Relaxed structures from a DFT study of Fe on Ga's site near the interface of amorphous Al2O3 on amorphous InGa3Zn2O8

They can include metastable forms and reference structures, such as a clean host or a free molecule. Learned potentials proposed many of the starting structures, and made any amorphous part.

A periodic cell (Al104FeGa59In20O316Zn40, net moment 5 μB), relaxed in HSE06:
540
Lattice="11 11 0 -11 11 0 0 0 25.3497" pbc="T T T"
Ga -2.633 3.942 0.223
O -3.138 9.362 0.219
O 7.862 9.363 0.219
Ga -2.633 14.942 0.222
O 0.271 9.9 0.274
O 0.27 20.9 0.274
In 2.526 3.897 0.402
In 2.526 14.898 0.403
O -5.394 7.194 0.705
O 5.607 7.194 0.705
Zn -3.47 11.304 0.7
Zn 7.53 11.304 0.7
Zn -7.419 11.681 0.668
Zn 3.581 11.683 0.669
Ga -1.423 9.082 0.924
Ga -5.463 16.241 0.944
Ga 5.537 16.241 0.946
Ga -1.423 20.082 0.923
Ga 3.436 7.335 0.979
Ga 3.436 18.336 0.979
O -2.057 5.495 1.146
O 3.681 5.467 1.115
O -2.056 16.495 1.145
O 3.681 16.468 1.115
In -0.027 6.191 1.233
O 1.508 7.716 1.171
O -5.216 14.184 1.196
O 5.783 14.185 1.196
In -0.027 17.191 1.233
O 1.508 18.716 1.17
O -2.024 2.862 1.598
O -2.024 13.862 1.597
O 0.332 0.992 1.732
Zn -0.074 2.88 1.656
O -7.726 10.123 1.742
O 3.273 10.125 1.743
O 0.332 11.993 1.732
O -8.037 13.304 1.669
O 2.963 13.305 1.671
Zn -0.075 13.881 1.655
Zn -9.569 9.692 1.885
Zn 1.431 9.692 1.885
O -2.028 10.539 2.142
O 8.972 10.539 2.142
O -4.723 11.353 2.194
O 6.277 11.354 2.194
O 0.735 4.484 2.339
O -1.129 7.798 2.324
O 0.736 15.484 2.339
O -1.129 18.799 2.323
Ga -4.958 13.098 2.614
Ga 6.041 13.099 2.614
O -7.076 7.819 2.749
O 3.924 7.819 2.747
O -5.019 5.518 2.781
Zn -2.702 6.413 2.772
O -5.018 16.517 2.78
Zn -2.701 17.413 2.771
O -3.758 8.002 3.102
O 7.242 8.003 3.1
Ga -0.719 11.386 3.131
Ga 10.28 11.386 3.132
Zn -2.32 3.669 3.282
Ga -5.394 7.295 3.318
Ga 5.606 7.294 3.314
Zn -2.319 14.667 3.282
Ga -7.158 9.882 3.454
Ga 3.842 9.884 3.454
In -3.718 10.008 3.475
In 7.281 10.009 3.474
Ga -8.178 13.023 3.454
Ga 2.822 13.025 3.455
O 0.368 9.843 3.589
O 0.368 20.843 3.589
O 0.943 6.736 3.886
O -3.725 13.443 3.942
O 7.275 13.445 3.941
O -6.351 13.546 3.855
O 4.648 13.547 3.856
Zn -6.229 15.582 3.907
Zn 4.771 15.584 3.91
O 0.942 17.735 3.886
Ga -0.296 8.085 3.96
Ga -0.297 19.085 3.959
Ga 1.255 4.826 4.074
O -8.139 11.362 4.136
O 2.861 11.363 4.137
Ga 1.254 15.825 4.074
O -1.003 1.835 4.283
O -2.317 5.237 4.308
Zn 2.798 7.14 4.292
O -1.003 12.835 4.283
O -2.317 16.236 4.306
Zn 2.797 18.14 4.293
O -5.589 9.75 4.383
O 5.411 9.753 4.383
O 1.755 2.961 4.57
O 1.754 13.961 4.573
O 3.096 5.214 4.659
O 3.095 16.214 4.662
O -8.052 8.921 5.012
O 2.949 8.922 5.01
O -2.384 10.67 4.957
O 8.615 10.672 4.955
O -5.875 7.214 5.144
O 5.126 7.216 5.14
Zn -9.409 10.341 5.116
Zn 1.591 10.342 5.116
Ga -2.702 12.513 5.215
Ga 8.297 12.515 5.215
O -0.975 8.023 5.634
Ga -5.526 13.454 5.56
Ga 5.472 13.457 5.562
O -5.102 15.26 5.621
O 5.897 15.262 5.622
O -0.979 19.023 5.63
O 0.516 4.701 5.815
O 0.515 15.701 5.816
Zn -0.309 2.913 5.867
Zn -0.308 13.913 5.869
Ga -6.397 8.845 5.962
Ga 4.604 8.847 5.959
O -4.367 12.153 6.115
O 6.632 12.156 6.115
In -3.2 4.975 6.213
In -3.201 15.974 6.21
Zn 4.797 5.866 6.417
Zn 4.796 16.865 6.422
O -2.254 2.85 6.504
In 2.433 3.866 6.511
O -2.253 13.848 6.504
In 2.431 14.868 6.514
Zn -0.258 6.339 6.589
Zn -0.26 17.341 6.587
In -1.888 9.572 6.713
In 9.11 9.573 6.71
O 0.579 10.297 6.704
O -6.961 13.444 6.732
O 4.038 13.448 6.736
O 0.578 21.297 6.703
O -6.467 10.433 6.982
O 4.531 10.437 6.98
O -3.908 9.175 7.234
O 7.088 9.178 7.231
O 0.954 2.481 7.449
Ga -4.7 10.814 7.381
Ga 6.298 10.818 7.38
O -1.816 5.715 7.471
O 1.324 7.065 7.478
O 0.954 13.481 7.453
O -1.818 16.716 7.466
O 1.323 18.067 7.475
O 3.616 5.088 7.73
O -4.697 6.009 7.658
O 3.613 16.091 7.737
O -4.696 17.012 7.654
O -6.782 8.039 7.776
O 4.219 8.042 7.77
Ga 0.855 8.755 7.788
Zn -9.511 11.606 7.774
Zn 1.489 11.606 7.773
Ga 0.852 19.755 7.789
O -2.138 11.256 8.103
O 8.862 11.259 8.1
Ga -6.564 12.92 8.442
Ga 4.434 12.924 8.445
O -0.888 8.836 8.474
In -2.959 13.213 8.496
In 8.041 13.216 8.496
O -0.893 19.833 8.469
Zn 2.867 6.694 8.706
Ga -7.14 9.776 8.658
Ga 3.859 9.778 8.655
O -4.881 12.167 8.696
O 6.118 12.17 8.697
Zn 2.86 17.696 8.708
In -4.826 7.823 8.778
In 6.173 7.826 8.774
O -8.961 9.515 8.918
O 2.041 9.515 8.919
O -7.853 11.73 8.875
O 3.146 11.732 8.877
Ga -5.554 15.832 8.943
Ga 5.447 15.832 8.951
O -3.879 3.991 9.065
O -3.878 14.991 9.059
Ga 0.37 2.747 9.22
Zn -2.221 5.13 9.244
Ga 0.372 13.745 9.225
Zn -2.214 16.121 9.237
O -1.348 3.221 9.545
O -1.348 14.218 9.544
O -5.522 9.704 9.62
O 5.475 9.705 9.619
O -6.518 14.299 9.646
O 0.264 0.88 9.7
O 0.261 11.878 9.707
O 4.481 14.3 9.651
Ga -1.406 10.954 9.811
Ga 9.598 10.959 9.805
O 1.599 3.957 9.86
Ga -1.505 7.914 9.928
O 1.599 14.958 9.866
Ga -1.506 18.918 9.931
O -6.139 6.296 9.971
O 4.851 6.296 9.959
O -3.223 7.316 9.974
O -3.23 18.337 9.985
O -0.945 6.239 10.387
Zn -9.064 11.043 10.364
Zn 1.936 11.045 10.365
O -0.946 17.238 10.368
O 2.102 6.904 10.643
Zn -4.709 11.248 10.565
Zn 6.29 11.25 10.562
O -2.784 12.025 10.576
O 8.218 12.025 10.575
O 2.096 17.908 10.642
Ga 3.079 3.344 10.83
Ga 3.08 14.351 10.838
O -1.21 9.481 10.994
O -1.186 20.489 10.985
In 0.722 5.399 11.211
In 0.714 16.404 11.209
O -8.007 9.795 11.343
O 2.984 9.796 11.347
O -8.551 12.744 11.513
O 2.45 12.748 11.519
In -1.837 2.605 11.693
In -1.84 13.607 11.693
Zn -3.159 17.314 11.74
Zn -3.146 6.313 11.75
Ga 4.434 6.348 11.762
Ga 4.455 17.355 11.775
Ga 2.204 8.274 11.904
Ga 2.216 19.273 11.905
O 3.569 4.65 12.047
O -0.015 3.551 12.079
O -5.668 12.018 12.078
O 5.337 12.006 12.087
O -0.022 14.557 12.076
O -2.812 15.455 12.148
O 3.581 15.657 12.052
O -2.807 4.449 12.151
O -4.909 6.905 12.423
O 6.069 6.885 12.424
Zn -7.31 11.145 12.538
Zn 3.686 11.146 12.539
O -0.691 1.062 12.818
Ga 1.085 1.537 12.801
O -0.694 12.067 12.82
Ga 1.085 12.535 12.806
Ga -1.102 20.117 12.841
Ga -1.135 9.104 12.852
O -2.44 18.844 12.936
O 3.502 7.457 12.981
O -2.49 7.846 12.971
O 0.636 8.327 12.999
O 3.513 18.461 12.985
O 0.658 19.335 13.008
O 0.671 5.65 13.31
O 0.661 16.655 13.309
Ga 6.209 12.842 13.433
Ga -4.795 12.853 13.424
O -9.012 11.061 13.52
O 1.986 11.06 13.525
Ga -4.247 8.239 13.552
Fe 6.786 8.237 13.552
O -2.954 13.103 13.623
O 8.051 13.097 13.63
O -4.994 14.659 13.705
O 6.011 14.651 13.704
Al -3.163 4.087 13.842
Al 0.156 4.065 13.847
Zn 4.13 4.13 13.783
O -4.422 10.031 13.799
O 6.591 10.043 13.824
Al -3.168 15.095 13.839
Al 0.148 15.068 13.842
Zn 4.139 15.131 13.786
O 1.379 2.797 14.046
O 1.373 13.802 14.046
Al 0.729 7.069 14.287
Al 0.723 18.07 14.291
O -1.273 10.027 14.438
O 9.726 10.028 14.434
O -1.455 4.028 14.603
Ga -1.541 11.946 14.58
Ga 9.462 11.946 14.582
O -1.461 15.032 14.603
O -3.485 5.604 14.808
Al -7.235 7.501 14.827
Al 3.769 7.5 14.82
O -3.491 16.617 14.799
O 4.218 5.701 15.025
O 4.226 16.707 15.027
O -5.205 7.613 15.106
O 5.767 7.608 15.127
O -7.591 9.303 15.098
O 3.406 9.3 15.102
O -5.461 12.357 15.132
O 5.54 12.366 15.147
Al -8.954 10.476 15.153
Al 2.047 10.477 15.16
O 2.119 6.818 15.283
O -0.645 7.289 15.334
Al -4.499 10.839 15.331
O 2.117 17.814 15.279
O -0.65 18.291 15.34
Al 6.502 10.855 15.359
O 3.327 3.433 15.525
O 3.328 14.438 15.523
Al -5.102 5.795 15.638
Al -5.11 16.795 15.64
Al -2.203 6.498 15.738
Al -2.21 17.498 15.741
Al 1.517 2.519 15.822
Al 1.51 13.52 15.822
O -0.425 1.914 15.879
O 0.856 4.3 15.884
Al 2.56 5.139 15.867
Al -1.014 9.001 15.939
O -2.908 11.379 15.917
O 8.101 11.378 15.93
O -0.429 12.915 15.877
O 0.855 15.301 15.89
Al 2.559 16.137 15.865
Al -1.021 20.005 15.938
O 0.712 9.661 16.042
O 0.712 20.661 16.036
O -2.693 8.222 16.099
O -8.665 11.96 16.052
O 2.334 11.964 16.053
O -2.711 19.225 16.078
Al -6.165 13.703 16.175
Al 4.832 13.71 16.183
Al -1.127 3.575 16.384
Al -1.133 14.574 16.383
O -5.22 9.801 16.532
O 5.772 9.804 16.541
O -5.136 15.132 16.494
O 5.864 15.135 16.499
Al -4.362 8.217 16.748
Al 6.622 8.213 16.747
Al 4.108 9.35 16.748
Al -6.886 9.355 16.742
O -1.941 5.193 16.941
O -1.946 16.19 16.938
O -2.827 2.885 16.965
O -6.894 7.644 17.016
O 4.107 7.644 17.04
O -2.831 13.882 16.964
O -4.246 6.379 17.184
O -4.243 17.374 17.185
Al -3.609 4.433 17.366
Al -3.613 15.43 17.368
Al -2.943 12.219 17.479
Al 8.062 12.225 17.487
O 2.653 5.306 17.612
O -8.043 10.201 17.64
O 2.954 10.204 17.64
O 2.655 16.308 17.609
O -6.598 12.949 17.668
O 4.397 12.955 17.674
O 1.641 2.577 17.771
Al 1.205 9.632 17.774
O 1.637 13.578 17.772
Al 1.206 20.632 17.767
Al -8.224 12.032 17.912
Al 2.773 12.034 17.915
O -0.719 9.131 18.114
Al 2.937 17.979 18.148
O -0.724 20.131 18.104
O -0.574 3.487 18.198
Al 2.934 6.976 18.158
O 1.483 7.968 18.241
O -0.579 14.486 18.197
O 1.483 18.968 18.235
Al 1.278 4.345 18.343
O -4.366 11.623 18.337
O 6.634 11.628 18.335
Al 1.277 15.347 18.337
Al 0.029 1.818 18.529
O -4.066 8.539 18.476
O 6.933 8.538 18.472
O -1.537 11.834 18.479
O 9.466 11.836 18.486
Al 0.025 12.819 18.531
O 0.217 5.745 18.603
O -10.007 11.223 18.578
O 0.992 11.226 18.581
O 0.215 16.745 18.597
Al -3.657 6.839 18.939
Al -3.657 17.838 18.938
Al -1.439 5.075 18.955
Al -0.158 7.452 18.962
Al -1.44 16.074 18.953
Al -0.158 18.451 18.956
O -3.395 4.792 19.088
O -1.911 6.877 19.087
O -3.395 15.79 19.089
O -1.912 17.877 19.082
Al -5.766 12.558 19.214
Al 5.231 12.56 19.217
Al -1.441 10.269 19.341
Al 9.558 10.267 19.339
Al -4.527 10.066 19.395
Al 6.471 10.067 19.389
O -6.189 9.365 19.639
O 4.812 9.365 19.642
O -7.506 11.94 19.666
O 3.492 11.94 19.669
O 3.551 6.801 19.782
O 3.553 17.803 19.772
O 1.975 4.255 20.072
O -4.948 6.445 20.095
O 6.052 6.444 20.095
O -4.944 13.916 20.135
O 6.057 13.918 20.136
O 1.974 15.257 20.067
O 0.576 1.909 20.243
O -2.935 10.097 20.219
O 8.063 10.094 20.216
O 0.573 12.911 20.245
Al -9.917 11.162 20.471
Al 1.083 11.164 20.473
Al -4.763 15.704 20.527
Al 6.237 15.705 20.528
Al -6.001 7.842 20.625
Al 4.999 7.841 20.627
O -8.806 9.751 20.59
O 2.192 9.751 20.591
O -5.19 11.469 20.625
O 5.812 11.47 20.624
O -1.126 4.711 20.678
O 0.276 7.508 20.681
Al -7.129 10.476 20.671
Al 3.869 10.474 20.672
O -1.126 15.712 20.677
O 0.276 18.509 20.676
Al 3.032 5.5 20.826
O -0.463 10.34 20.77
Al 3.032 16.503 20.818
O -0.463 21.336 20.767
Al 1.398 3.042 21.245
Al 1.398 14.045 21.243
O 4.457 4.601 21.393
O 4.456 15.603 21.39
Al 0.133 5.837 21.531
Al 1.817 8.158 21.53
Al -4.335 12.822 21.482
Al 6.665 12.823 21.483
Al 0.133 16.839 21.528
Al 1.817 19.159 21.528
O -4.656 8.612 21.58
O 6.344 8.608 21.585
O 1.888 6.258 21.926
O -7.317 8.208 21.874
O 3.682 8.211 21.877
Al -3.295 9.585 21.88
Al 7.703 9.585 21.879
O 1.889 17.26 21.919
O -3.727 4.884 22.034
O -2.66 13.355 21.977
O 8.34 13.354 21.977
O -3.727 15.884 22.034
Al -2.04 4.224 22.146
Al -2.04 15.225 22.145
O -9.904 11.412 22.266
O 1.098 11.413 22.268
O -8.229 13.452 22.254
O 2.771 13.455 22.253
O 0.501 3.988 22.393
O 0.502 14.991 22.392
O -6.998 10.938 22.476
O 4.003 10.94 22.477
Al -0.282 10.187 22.584
Al -0.283 21.186 22.583
O -1.811 9.065 22.709
Al -6.779 14.385 22.658
Al 4.221 14.389 22.657
O -1.812 20.066 22.708
O -1.13 6.042 22.765
O -3.803 11.107 22.842
O 7.196 11.108 22.841
O -5.291 13.45 22.845
O 5.708 13.453 22.845
O -1.13 17.044 22.763
O 0.905 8.838 23.034
Al -8.433 11.825 23.037
Al 2.568 11.828 23.037
O 0.904 19.837 23.032
Al -4.348 5.776 23.441
O -5.914 6.408 23.421
O 5.086 6.41 23.422
Al -4.348 16.777 23.44
Al -1.672 7.484 23.54
Al -6.709 7.925 23.475
Al 4.292 7.926 23.476
Al -5.535 10.818 23.51
Al 5.465 10.818 23.511
Al -2.475 12.366 23.461
Al 8.525 12.366 23.462
Al -1.672 18.484 23.539
O -1.679 3.781 23.943
O -0.972 11.482 23.866
O 10.028 11.482 23.865
O -1.678 14.783 23.941
O -3.343 7.121 24.025
O -3.342 18.121 24.025
Al 0.087 3.972 24.066
O -5.535 9.155 24.127
O 5.465 9.156 24.13
Al 0.087 14.973 24.064
O -6.89 14.483 24.416
O 4.109 14.485 24.415
O 2.962 8.034 24.631
O 2.962 19.034 24.63
O -8.853 11.555 24.688
O 2.147 11.557 24.689
O -4.305 4.596 24.83
Al 1.126 8.399 24.775
Al -5.235 13.589 24.768
Al 5.764 13.591 24.767
O -4.305 15.596 24.829
Al 1.126 19.398 24.774
O -5.83 11.861 24.9
O 5.169 11.863 24.899
O -3.419 12.906 24.865
O 7.58 12.907 24.865
O 0.968 5.152 25.011
O -0.66 7.71 24.982
Al -4.351 8.197 25.049
Al 6.649 8.197 25.049
O 0.969 16.153 25.01
O -0.659 18.711 24.981
O 0.559 2.597 25.066
O 0.559 13.598 25.065
Al 0.437 0.755 25.216
Al 0.437 11.756 25.216
